Computed values

[HSE06 on r2SCAN+rVV10 geometries] freestanding (001)-oriented tetragonal HfO2 (P42/nmc) thin film with a thickness of 6 cation layers, indexed to lattice parameters 3.6, 3.6 and 5.2 Å, peroxo groups on both faces, from 2 added O per 25 Å² cell on each (remark: not checked against measurements; it may have no barrier to the lower form; only metastable; the k-mesh can miss a band edge): electron affinity Eea of the termination with the higher vacuum energy, using the bulk conduction band edge = 4.00 eV, electron affinity (EA) based on the bulk conduction band edge, on the side where the vacuum level is lower = 2.36 eV
[one-shot HSE06 on r2SCAN+rVV10 orbitals and geometries] freestanding (110)-oriented tetragonal Hf0.5Zr0.5O2 (P42/nmc) thin film with a thickness of 6 cation layers, indexing cell: 3.6 × 3.6 × 5.2 Å, cation order: alternating Hf/Zr planes, NH3 coverage: 1 per 26 Å² cell on each face (remark: not checked against measurements; it may have no barrier to the lower form; sensitive to the arrangement of H; only metastable; the k-mesh can miss a band edge): average bulk-based EA of the two surfaces = 1.39 eV
[HSE06 on r2SCAN+rVV10 geometries] unsupported 6-cation-layer (010) slab cleaved from ferroelectric o-ZrO2 (Pca21), polar axis along c, 1 O per surface replaced by 2 F each, per 27 Å² cell (remark: not checked against measurements; the k-mesh can miss a band edge): average bulk-based EA of the two surfaces = 4.19 eV